Simulation summary

## monoclinic Sr3Ni4Ir2 in #12
r²SCAN results
resistivity times mean free path along worst axis: 192 ×10⁻¹⁶ Ω m²